DFT results

Calculations on an O atom (bonded to 3 In and 1 Ga; 3.90 Å from the defect) at interstitial H (charge -1; as a hydroxyl; nearest metals Ga at 2.4 Å, Ga at 2.5 Å, In at 2.7 Å, In at 2.7 Å and Ga at 2.7 Å) in amorphous ternary oxide containing indium and gallium in a mole ratio of 1 to 1 with LAK on r2SCAN geometries (remark: such values missed their lab check; a learned potential made the glass; metals trap two of the electrons, and in HSE06 such forms are almost never as stable as charge +1; includes a lasting rearrangement of the glass) yield a C_Q(¹⁷O) of 2.03 MHz.